Computed values

Within RPBE//r2SCAN+rVV10, the reaction Hf* + 4 F* + HCOOH(g) → Hf vacancy + HfF3(HCOO)(g) + HF(g) at a top Hf atom (originally bonded to already come out onto the surface, 6.3 Å from its site, and has 6 F) on fluorine-terminated m-HfO₂(-111) with a F surface density of 18.3 nm⁻² (rebuilt surface, 1.31 nm² simulation cell) (remark: r2SCAN+rVV10 missed its lab check on which materials etch; the surface has many rebuilt forms, and lower ones may exist; the surface is metastable, as it has a lower form) is found to have an overall reaction energy, normalized per atom removed of 1.45 eV.